DFT results

tetragonal ordered LaAs0.5Sb0.5 (space group P4/mmm, no. 123), (110) slab, 15.7 Å film | DFT (PBEsol) | surface energy γ: 0.57 J/m²
YbAuSb (space group P63mc), (10-10) surface, 8.1 Å film | DFT (PBEsol) | surface energy γ: 1.04 J/m²
tetragonal PtNi3Al4 (space group I4/mmm, no. 139), (100) slab, 8.2 Å film | BEEF-vdW (remark: doubtful: it includes the strain energy of another functional's geometry) | surface energy γ: 1.49 J/m²
hexagonal Ba2Mg6Sn3 (space group P-62m, no. 189), (10-10) slab, 7.6 Å film | SevenNet-l3i5 (machine-learned potential) | surface energy γ: 0.44 J/m²
tetragonal Au3Ag2 (space group P4/m, no. 83), (110) slab, 18.0 Å film | r2SCAN meta-GGA | surface energy γ: 1.14 J/m²
trigonal Cu4Al (space group P-3m1, no. 164), (10-10) slab, 9.1 Å film | HSE12s (remark: doubtful: it includes the strain energy of another functional's geometry) | surface energy γ: 1.14 J/m²
hexagonal CdSnS2 (space group P63mc, no. 186), (11-20) slab, 6.0 Å film | r2SCAN+SOC (remark: doubtful: it includes the strain energy of another functional's geometry) | surface energy γ: 0.25 J/m²
hexagonal Cu3In (space group P63/mmc, no. 194), (0001) slab, 4.3 Å film | r2SCAN meta-GGA | surface energy γ: 1.09 J/m²